Calculated properties

crystal  system  theory  remark  reacting Mo-O distance at the transition state [Å]  reacting Cl-Al distance at the transition state [Å]  reacting Mo-Cl distance at the transition state [Å]  reacting O-Al distance at the transition state [Å]
amorphous Al2O3 with 7.2 OH per nm²  reaction [C6H5O]* + MoO2Cl2 → Cl* + [C6H5O]MoO2Cl at a full inhibitor layer of phenol (bound by phenol + OH* → C6H5O* + H2O; 3.6 per nm²), less one molecule per cell,, 1.11 nm² cell  r²SCAN+rVV10  one patch of a glass that a learned potential made; the slab has a lower form  2.15  2.91  2.41  1.87